According to DFT (r2SCAN), the scandium zirconium zinc nitride Sc2ZrZnN [P4/mmm, No. 123] has a colour CIELAB (L*) of 77, a colour CIELAB (a*) of -2, a colour CIELAB (b*) of -3 and a colour CIELAB (C*) of 4.

At the DFT (r2SCAN) level, intermetallic VNi3Zn2 [P4/mmm, No. 123] shows a resistivity times mean free path along worst axis of 9.79 ×10⁻¹⁶ Ω m².

According to DFT (r2SCAN), the actinium cadmium silicide AcCdSi [Imma, No. 74] has an interband ε2 (0.5 eV) of 32, an interband ε2 (0.75 eV) of 29, an interband ε2 (1 eV) of 22, an interband ε2 (1.25 eV) of 19, an interband ε2 (1.5 eV) of 19 and an interband ε2 (2 eV) of 19.

According to r2SCAN+rVV10 shifted to the HSE06 gap, Tl6SBr4 [P4/mnc, No. 128] has a computed onset above band gap of 0.13 eV, an onset of direct absorption at 10 per μm of 3.04 eV, a direct absorption at 589 nm of 0.0062 per μm and an efficiency of an ideal solar cell 0.5 μm thick by direct absorption of 16.3 %.

At the r2SCAN+rVV10 shifted to the HSE06 gap level, Na2SrP2S6·8H2O [C2/c, No. 15] shows an onset of direct absorption at 1 per μm of 4.70 eV, a computed onset above band gap of 0.18 eV, an onset of direct absorption at 10 per μm of 4.98 eV, a direct absorption at 589 nm of 0.00 per μm and an efficiency of an ideal solar cell 0.5 μm thick by direct absorption of 0.0 %.

According to DFT (r2SCAN), B2 PrHg has an energy of formation of -0.56 eV per atom.

According to DFT (r2SCAN), Ti2FeAl3 [P63/mmc] has a states at the Fermi level of 0.70 per eV per atom.

At the DFT (r2SCAN) level, intermetallic Ba2PdGa3Sn4 [P-4m2, No. 115] shows a states at the Fermi level of 0.40 per eV per atom.

At the hybrid DFT (HSE06) level, the sodium manganese chromium oxide Na3MnCr2O6 [C2/m, No. 12] shows a computed band gap of 2.94 eV.

According to r2SCAN+rVV10, CmPdBi [F-43m, No. 216] has a formation energy with spin-orbit coupling of -0.897 eV/atom and a states at Fermi level with spin-orbit coupling of 0.005 per eV per atom.

At the DFT (r2SCAN) level, intermetallic La3MgPt8 [R3m, No. 160] shows a unscreened plasma energy of free electrons of 3.04 eV, a least unscreened plasma energy over polarisations of 2.90 eV, a lowest plasmon of 12.24 eV, a sunlight absorbed by an opaque piece of 42 %, a daylight through a 10 nm film of 21 % and a width of hyperbolic range of 0.00 eV.

At the r2SCAN+rVV10 shifted to the HSE06 gap level, C16H17NO4SZn [P2_1, No. 4] shows an onset of direct absorption at 1 per μm of 3.22 eV, a computed onset above band gap of 0.02 eV, an onset of direct absorption at 10 per μm of 3.23 eV, a direct absorption at 589 nm of 0.00 per μm and an efficiency of an ideal solar cell 0.5 μm thick by direct absorption of 1.4 %.

At the DFT (r2SCAN) level, the 119Sn Mössbauer resonance in lanthanum zinc tin sulfide La2ZnSnS5 [Cmc2_1, No. 36] shows an isomer shift against CaSnO3 or SnO2 (Sn) of 4.04 mm/s, a quadrupole splitting (Sn) of 0.15 mm/s, a field gradient Vzz (Sn) of -1.84 ×10²¹ V/m² and a field gradient's asymmetry (Sn) of 0.12.

At the DFT (r2SCAN) level, Ti6TaRu5 [Immm] shows an energy of formation of -0.63 eV per atom.

At the DFT (r2SCAN) level, intermetallic CrRh3Pt2 [Cmmm, No. 65] shows a nearest neighbours (Cr–Rh) of 2.63 Å, a nearest neighbours (Rh–Pt) of 2.67 Å and a nearest neighbours (Pt–Pt) of 2.69 Å.

At the DFT (r2SCAN) level, Ag2Sn [C2/m] shows a mean Bader basin volume (Ag) of 18.9 Å³ and a mean Bader basin volume (Sn) of 21.9 Å³.